Computed values

PBE0-D3(BJ)//ωB97X-D3(BJ) run on gas-phase adduct of Pt(OH)F5 with H2O preceding protonolysis to Pt(OH)2F4 and HF, triplet state (remark: not checked against measurements; strong spin-orbit coupling is left out) finished: enthalpy relative to the separated reactants at 298 K = -43.2 kJ/mol
r²SCAN run on monoclinic gallium oxide, sulfur–lithium defect pair (S_O–Li_i), +1 charge state, on the oxygen site with 3 gallium neighbors between 1.84 and 1.94 Å (remark: such values missed their lab check, which had only other elements) finished: initial-state Ga 2p core-level binding energy shift relative to the pristine crystal for an atom 2.2 Å from the defect center = 0.60 eV, initial-state Ga 2p core-level binding energy shift relative to the pristine crystal for an atom 2.3 Å from the defect center = 0.51 eV, initial-state Ga 2p core-level binding energy shift relative to the pristine crystal for an atom 2.6 Å from the defect center = 0.68 eV, initial-state Ga 2p core-level binding energy shift relative to the pristine crystal for an atom 2.7 Å from the defect center = 0.65 eV, initial-state Ga 2p core-level binding energy shift relative to the pristine crystal for an atom 3.1 Å from the defect center = 0.52 eV, initial-state Ga 2p core-level binding energy shift relative to the pristine crystal for an atom 3.3 Å from the defect center = 0.61 eV